First-principles data

We ran HSE06 + SOC on electrons in Cu2ZnSnTe2Se2 (C2) and found that its Seebeck coefficient at 300 K and a carrier concentration of 1e+18 cm⁻³ is -265 μV K⁻¹, its Seebeck coefficient at 300 K and a carrier concentration of 1e+19 cm⁻³ is -150 μV K⁻¹ and its Seebeck coefficient at 300 K and a carrier concentration of 1e+20 cm⁻³ is -60 μV K⁻¹.

When CB electrons in molybdomenite (lead selenite) is calculated with HSE06 + SOC, the Seebeck coefficient at 300 K and a carrier concentration of 1e+18 cm⁻³ is -448 μV K⁻¹, the Seebeck coefficient at 300 K and a carrier concentration of 1e+19 cm⁻³ is -255 μV K⁻¹, the Seebeck coefficient at 300 K and a carrier concentration of 1e+20 cm⁻³ is -94 μV K⁻¹ and the Seebeck coefficient at 300 K and a carrier concentration of 1e+21 cm⁻³ is -33 μV K⁻¹.

When CB electrons in MgSb₂Te₄ (R3̄m) is calculated with HSE06 + SOC, the Seebeck coefficient at 300 K and a carrier concentration of 1e+18 cm⁻³ is -295 μV K⁻¹, the Seebeck coefficient at 300 K and a carrier concentration of 1e+19 cm⁻³ is -136 μV K⁻¹, the Seebeck coefficient at 300 K and a carrier concentration of 1e+20 cm⁻³ is -91 μV K⁻¹ and the Seebeck coefficient at 300 K and a carrier concentration of 1e+21 cm⁻³ is -57 μV K⁻¹.

We ran HSE06 + SOC on holes in molybdenum ditelluride (P6̄m2) and found that its Seebeck coefficient at 300 K and a carrier concentration of 1e+18 cm⁻³ is 496 μV K⁻¹, its Seebeck coefficient at 300 K and a carrier concentration of 1e+19 cm⁻³ is 301 μV K⁻¹, its Seebeck coefficient at 300 K and a carrier concentration of 1e+20 cm⁻³ is 131 μV K⁻¹ and its Seebeck coefficient at 300 K and a carrier concentration of 1e+21 cm⁻³ is 27 μV K⁻¹.

When holes in SrBAsO5 (P3121) is calculated with r2SCAN + SOC, the Seebeck coefficient at 300 K and a carrier concentration of 1e+18 cm⁻³ is 692 μV K⁻¹, the Seebeck coefficient at 300 K and a carrier concentration of 1e+19 cm⁻³ is 494 μV K⁻¹, the Seebeck coefficient at 300 K and a carrier concentration of 1e+20 cm⁻³ is 296 μV K⁻¹ and the Seebeck coefficient at 300 K and a carrier concentration of 1e+21 cm⁻³ is 89 μV K⁻¹.

We ran r2SCAN + SOC on holes in Sc₂Rh₅GaB₂ (P4/mbm) (remark: The undoped crystal's own electrons and holes change the coefficient by 10 μV/K or more up to 10²¹ per cm³ at 300 K, up to 10²¹ at 600 K and up to 10²¹ at 900 K, and the second set's often at heavier doping and lower temperature too. Those values hang on the overlap, and on giving electrons and holes the same relaxation time. r2SCAN can close a real gap. HSE06 gives these bands no gap) and found that its Seebeck coefficient at 300 K and a carrier concentration of 1e+18 cm⁻³ is 23 μV K⁻¹, its Seebeck coefficient at 300 K and a carrier concentration of 1e+19 cm⁻³ is 23 μV K⁻¹, its Seebeck coefficient at 300 K and a carrier concentration of 1e+20 cm⁻³ is 23 μV K⁻¹ and its Seebeck coefficient at 300 K and a carrier concentration of 1e+21 cm⁻³ is 18 μV K⁻¹.

When holes in BaUSi₂O₈ (Cmcm) is calculated with HSE06 + SOC (remark: The holes are so heavy that they may hop rather than move in bands, which the calculation assumes), the Seebeck coefficient at 300 K and a carrier concentration of 1e+18 cm⁻³ is 744 μV K⁻¹, the Seebeck coefficient at 300 K and a carrier concentration of 1e+19 cm⁻³ is 545 μV K⁻¹, the Seebeck coefficient at 300 K and a carrier concentration of 1e+20 cm⁻³ is 346 μV K⁻¹ and the Seebeck coefficient at 300 K and a carrier concentration of 1e+21 cm⁻³ is 148 μV K⁻¹.

When electrons in PrPdP (P63/mmc) is calculated with HSE06 hybrid DFT, the Seebeck coefficient at 300 K and a carrier concentration of 1e+18 cm⁻³ is -8 μV K⁻¹, the Seebeck coefficient at 300 K and a carrier concentration of 1e+19 cm⁻³ is -8 μV K⁻¹, the Seebeck coefficient at 300 K and a carrier concentration of 1e+20 cm⁻³ is -8 μV K⁻¹ and the Seebeck coefficient at 300 K and a carrier concentration of 1e+21 cm⁻³ is -11 μV K⁻¹.

When holes in Ag₂TeS₃ (Cc) is calculated with HSE06 + SOC, the Seebeck coefficient at 300 K and a carrier concentration of 1e+18 cm⁻³ is 609 μV K⁻¹, the Seebeck coefficient at 300 K and a carrier concentration of 1e+19 cm⁻³ is 411 μV K⁻¹, the Seebeck coefficient at 300 K and a carrier concentration of 1e+20 cm⁻³ is 222 μV K⁻¹ and the Seebeck coefficient at 300 K and a carrier concentration of 1e+21 cm⁻³ is 86 μV K⁻¹.

We ran HSE06 + SOC on holes in elpasolite CLYC and found that its Seebeck coefficient at 300 K and a carrier concentration of 1e+18 cm⁻³ is 722 μV K⁻¹, its Seebeck coefficient at 300 K and a carrier concentration of 1e+19 cm⁻³ is 524 μV K⁻¹, its Seebeck coefficient at 300 K and a carrier concentration of 1e+20 cm⁻³ is 328 μV K⁻¹ and its Seebeck coefficient at 300 K and a carrier concentration of 1e+21 cm⁻³ is 141 μV K⁻¹.

We ran r2SCAN + SOC on CB electrons in Hf(AsO₄)F (C2/m) and found that its Seebeck coefficient at 300 K and a carrier concentration of 1e+18 cm⁻³ is -582 μV K⁻¹, its Seebeck coefficient at 300 K and a carrier concentration of 1e+19 cm⁻³ is -386 μV K⁻¹, its Seebeck coefficient at 300 K and a carrier concentration of 1e+20 cm⁻³ is -208 μV K⁻¹ and its Seebeck coefficient at 300 K and a carrier concentration of 1e+21 cm⁻³ is -74 μV K⁻¹.

When CB electrons in Cu₂In₂SiS₆ (Cc) is calculated with HSE06 + SOC, the Seebeck coefficient at 300 K and a carrier concentration of 1e+18 cm⁻³ is -315 μV K⁻¹, the Seebeck coefficient at 300 K and a carrier concentration of 1e+19 cm⁻³ is -138 μV K⁻¹ and the Seebeck coefficient at 300 K and a carrier concentration of 1e+20 cm⁻³ is -38 μV K⁻¹.

When CB electrons in YNiBC (P4/nmm) is calculated with r2SCAN + SOC (remark: The undoped crystal's own electrons and holes change the coefficient by 10 μV/K or more up to 10²¹ per cm³ at 300 K, up to 10²¹ at 600 K and up to 10²¹ at 900 K, and the second set's often at heavier doping and lower temperature too. Those values hang on the overlap, and on giving electrons and holes the same relaxation time. r2SCAN can close a real gap. HSE06 gives these bands no gap), the Seebeck coefficient at 300 K and a carrier concentration of 1e+18 cm⁻³ is -5 μV K⁻¹, the Seebeck coefficient at 300 K and a carrier concentration of 1e+19 cm⁻³ is -5 μV K⁻¹, the Seebeck coefficient at 300 K and a carrier concentration of 1e+20 cm⁻³ is -5 μV K⁻¹ and the Seebeck coefficient at 300 K and a carrier concentration of 1e+21 cm⁻³ is -3 μV K⁻¹.

When holes in Sr₂NbN₃ (C2/c) is calculated with r2SCAN + SOC, the Seebeck coefficient at 300 K and a carrier concentration of 1e+18 cm⁻³ is 643 μV K⁻¹, the Seebeck coefficient at 300 K and a carrier concentration of 1e+19 cm⁻³ is 446 μV K⁻¹, the Seebeck coefficient at 300 K and a carrier concentration of 1e+20 cm⁻³ is 258 μV K⁻¹ and the Seebeck coefficient at 300 K and a carrier concentration of 1e+21 cm⁻³ is 102 μV K⁻¹.

When CB electrons in BaBi₂F₁₂ (P1̄) is calculated with HSE06 + SOC, the Seebeck coefficient at 300 K and a carrier concentration of 1e+18 cm⁻³ is -484 μV K⁻¹, the Seebeck coefficient at 300 K and a carrier concentration of 1e+19 cm⁻³ is -288 μV K⁻¹, the Seebeck coefficient at 300 K and a carrier concentration of 1e+20 cm⁻³ is -117 μV K⁻¹ and the Seebeck coefficient at 300 K and a carrier concentration of 1e+21 cm⁻³ is -24 μV K⁻¹.

We ran HSE06 + SOC on holes in CaBeB₂O₅ (P2₁/c) (remark: The holes are so heavy that they may hop rather than move in bands, which the calculation assumes) and found that its Seebeck coefficient at 300 K and a carrier concentration of 1e+18 cm⁻³ is 730 μV K⁻¹, its Seebeck coefficient at 300 K and a carrier concentration of 1e+19 cm⁻³ is 532 μV K⁻¹, its Seebeck coefficient at 300 K and a carrier concentration of 1e+20 cm⁻³ is 334 μV K⁻¹ and its Seebeck coefficient at 300 K and a carrier concentration of 1e+21 cm⁻³ is 141 μV K⁻¹.